Computed values

r2SCAN+rVV10 run on NaCd2GaTe4 (space group I-42m) finished: theoretical least direct gap = 1.40 eV, theoretical band gap with spin-orbit coupling = 1.20 eV
r2SCAN+rVV10 run on ZnIBr2 (space group P1) finished: formation energy = -0.72 eV per atom
r2SCAN+rVV10 run on TaNb2Te4S2 (space group P3m1) finished: states at the Fermi level per eV per atom of its element (Ta 5d) = 1.89, states at the Fermi level per eV per atom of its element (Nb 4d) = 0.83, states at the Fermi level per eV per atom of its element (Te 5s) = 0.005, states at the Fermi level per eV per atom of its element (Te 5p) = 0.31, states at the Fermi level per eV per atom of its element (S 3p) = 0.18
r2SCAN run on Ti4O3N (space group Pm-3m) finished: mean interband ε2 from 800 to 2500 nm = 33
r2SCAN+rVV10 run on Ba6GeO2 (space group C2/m) (remark: elastically unstable) finished: density = 4.52 g/cm³
r2SCAN run on Sc6In5Al (space group Cmmm) finished: nearest neighbours (Sc–In) = 3.06 Å, nearest neighbours (Sc–Al) = 3.09 Å
r2SCAN+rVV10 run on rock-salt cadmium(II) telluride finished: mean Bader basin volume (Cd) = 19.9 Å³, mean Bader basin volume (Te) = 35.3 Å³
r2SCAN run on Cs2MgMnH6 (space group P-3m1) finished: theoretical least direct gap = 1.02 eV
r2SCAN+rVV10 run on LiSn3I8 (space group R-3m) finished: interband ε2 (0.5 eV) = 1.2, interband ε2 (0.75 eV) = 0.03, interband ε2 (1 eV) = 0.16, interband ε2 (1.25 eV) = 0.99, interband ε2 (1.5 eV) = 1.4, interband ε2 (2 eV) = 0.95
r2SCAN + spin-orbit coupling run on Na2Hg2PoO6 (space group C2/m) finished: valence spin splitting = 0.00 meV, valence spin splitting coefficient α = 0.00 eV Å, conduction spin splitting = 0.00 meV, conduction spin splitting coefficient α = 0.00 eV Å
r2SCAN+rVV10 run on Rb2TmYTe4 (space group P2/m) finished: electrons per atom (filled shells, Te 5p) = 4.8, band centre from the valence band top (filled shells, Te 5p) = -1.73 eV
r2SCAN run on TiNi5Al2 (space group I4/mmm) finished: field gradient Vzz (Ti) = -0.09 ×10²¹ V/m², field gradient's asymmetry (Ti) = 0.00, quadrupole coupling size (Ti) = 0.567 MHz, highest NQR line (Ti) = 0.122 MHz, field gradient Vzz (Al) = -0.64 ×10²¹ V/m², field gradient's asymmetry (Al) = 0.00
r2SCAN run on PrVO4 (space group I41/amd) finished: electrons per atom (filled shells, Pr 5d) = 1.1, band centre from the valence band top (filled shells, Pr 5d) = -2.37 eV, electrons per atom (filled shells, V 3d) = 2.9, band centre from the valence band top (filled shells, V 3d) = -2.82 eV, electrons per atom (filled shells, O 2p) = 4.8, band centre from the valence band top (filled shells, O 2p) = -1.75 eV
r2SCAN+U run on Na3MnSiO4(BO3) (space group P2_1/m) finished: electrons per atom (filled shells, Mn 3d) = 4.8, band centre from the valence band top (filled shells, Mn 3d) = -3.74 eV, electrons per atom (filled shells, Si 3p) = 0.9, band centre from the valence band top (filled shells, Si 3p) = -3.93 eV, electrons per atom (filled shells, B 2p) = 1.1, band centre from the valence band top (filled shells, B 2p) = -3.78 eV
r2SCAN shifted to the HSE06 gap run on Ac2CrTeO8 (space group P-1) finished: refractive index at 589 nm (at 11° from a) = 1.95, refractive index at 589 nm (nearly perpendicular to the ac plane) = 2.05, refractive index at 589 nm (at 32° from c) = 2.23
r2SCAN run on HoFe4Al8 (space group I4/mmm) finished: mean Bader basin volume (Ho) = 15.8 Å³, mean Bader basin volume (Fe) = 20.3 Å³, mean Bader basin volume (Al) = 11.5 Å³
r2SCAN run on Rh2VAl (space group I4/mmm) finished: mean interband ε2 from 800 to 2500 nm = 28
r2SCAN+rVV10 run on C6H17NO2P2 (space group P-1) finished: hole mass (at 4° from b) = 14 m_e
r2SCAN+rVV10 run on AgPbBr4 (space group P21/c) finished: plasma frequency = 1.72 eV, rms Fermi velocity = 2.23 ×10⁵ m/s, resistivity times mean free path = 40.1 ×10⁻¹⁶ Ω m², lowest plasma frequency = 1.06 eV, highest plasma frequency = 2.10 eV, resistivity times mean free path along best axis = 28.6 ×10⁻¹⁶ Ω m²
r2SCAN run on Sc3Hf2ZrN6 (space group C2/m) finished: states at the Fermi level = 0.23 per eV per atom
r2SCAN run on RbScAs2O7 (space group P2_1/c) finished: theoretical least direct gap = 4.70 eV
r2SCAN + spin-orbit coupling run on LuB6O9(OH)3 (space group R3c) finished: valence spin splitting = 3 meV, conduction spin splitting = 0.00 meV
r2SCAN run on Ta3NbC (space group C2/m) finished: elastic constant (C46) = -18.9 GPa
r2SCAN+rVV10 run on Cu(BF4)2 (cupric tetrafluoroborate) (space group C2/m) finished: magnetisation = 0.093 T